Within r2SCAN+U, RbCuCoF6 (Cc, No. 9) is found to have an energy above competing phases of 1 meV/atom.
Within r2SCAN+rVV10, Co4Mn5S8Cl2 (P-4m2, No. 115) is found to have an energy above competing phases of 28 meV/atom.
Within r2SCAN, Li2CaBeN2 (Pnnm) is found to have an energy above competing phases of 33 meV/atom.
Within r2SCAN, BaMgAsH (Pmn21, No. 31) is found to have an energy above competing phases of 9 meV/atom.
NaTaSe2 (P63/mmc, No. 194) was studied in r2SCAN, where its energy above competing phases equals -5 meV/atom.
V2H (P4/nmm, No. 129) was studied in PBE, where its energy above competing phases equals 9 meV/atom.
Within r2SCAN, MgMnRh2 (Fm-3m) is found to have an energy above competing phases of -10 meV/atom and a states at Fermi level of 0.53 per eV per atom.
Within r2SCAN+rVV10, PtTeBr (P42/mmc, No. 131) is found to have an energy above competing phases of -55 meV/atom.